Calculated properties

compound & system & theory & remark & ⁶⁹Ga nuclear quadrupole coupling eQV_zz/h [MHz] & Voronoi spin population of the atom [electrons] \\
\hline
GaN & germanium incorporated on the gallium sublattice neighboring fluorine in an interstitial position, charge +1, spin 1/2, about C1 symmetry, nucleus: Ga with 4 N at 1.94 to 1.96 Å, 1.95 Å from the atom with the most spin & DD-PBE0 on HSE06 geometries & this charge is never the stable one & 17.1 & -0.006 \\